Compound  Symmetry  Case  Theory  Result  experimental value
CsAu3In4  #62  no spin  r2SCAN  volume per atom 30 Å^3/atom  -
B2 NiAl  Pm-3m  (110) surface  r2SCAN  r²SCAN adsorption energy of CO -1.21 eV  -
B1 ZnO  -  -  r2SCAN+rVV10, averaged at 300 K  average hole effective mass 0.94 m_0  ZnO (P63mc): hole mass = 0.59 m_e (overall value)
Er3Zn7Ga4(100)  #12  -  r2SCAN  work function Φ 3.7 eV  -
ScNiRu(101)  #74  no spin  r2SCAN  surface energy γ 2.2 J m⁻²  -
AlSbO3  #160  -  the study of doping limits (r2SCAN, against HSE06's band edges)  n-type doping limit below the conduction band minimum 1.32 eV; p-type doping limit relative to the valence band maximum 1.66 eV  -
Sc3Al5O12  #230  -  HSE06  calculated smallest direct band-gap energy Eg,dir 5.90 eV; density ρ 3.87 g/cc; signed distance to the hull of all other phases (positive above) 32 meV atom⁻¹  -
Pt4Cu3Ge  #123  -  r2SCAN  heat of formation -0.2 eV per atom  -
LuRh7  Fm-3m  -  r2SCAN  heat of formation -0.3 eV per atom  -
Mg2CdTeSe2  #156  -  r2SCAN+rVV10  volume per atom 29 Å^3/atom  -
Lu2Ir3B6  Cmmm  -  r2SCAN  magnetization M 0.0 μB/atom  -
Nb2Se2S  #11  -  r2SCAN+D4  heat of formation -1.1 eV per atom  -
CdInPSe  #160  start: r²SCAN  GW (G0W0@r2SCAN)  calculated energy gap 1.5 eV  -
La2Ni21B6(110)  #225  -  r2SCAN  work function Φ 4.1 eV  -
Bi7InTi16O44  #1  -  r2SCANh  magnetization M 0.0 μB/atom  -
wurtzite SiC  -  Pd replacing Si  r2SCAN, against HSE06's band edges  EC − ED 2.12 eV; acceptor transition level relative to the valence band maximum 1.71 eV; distance of the deepest charge transition level from the closer band edge 1.45 eV  -